First-principles data

- bare a-HfO2 surface, surface O atom (bonded to H and 2 Hf; donating an H bond to O; 0.2 Å above the adsorbate-free surface's top heavy atom) beside reacted EtOH (split into C2H5O (on Hf) and H (on O)), coverage 0.84 per nm²: r²SCAN ΔSCF on r²SCAN+rVV10 geometries (remark: its lab check passed, but had no case like this; one small patch, and a learned potential made the glass; other products may be lower) O 1s core-level binding energy (CLBE, from the surface's pre-adsorption vacuum level, aligned to one measured peak) 536.96 eV, O 1s CLS relative to the substrate component 1.36 eV, O 1s BE shift from the substrate line (initial-state part only) 0.53 eV, final-state (screening) contribution to the O 1s binding energy shift from the substrate line 0.83 eV
- hydroxylated α-cristobalite SiO2(101) (single silanols, 4.9 OH/nm²), O atom (in C9H24N3O3Zr; bonded to H and O) of the adsorbed product of the step O-Zr(NEtMe)3* + O3 → O-Zr(NEtMe)2(NMeCHMe-OOOH)* (earlier: Zr(NEtMe)4 binds at O-H and loses NEtMe as HNEtMe), coverage 0.61 per nm²: PBEsol ΔSCF on r²SCAN+rVV10 geometries (remark: its lab check passed, but had no case like this; the product may have lower forms; less sure, as electrons probably drifted into a level that the hole pulls down) O 1s core-level binding energy (CLBE, from the surface's pre-adsorption vacuum level, aligned to one measured peak) 539.44 eV, O 1s CLS relative to the substrate component 1.50 eV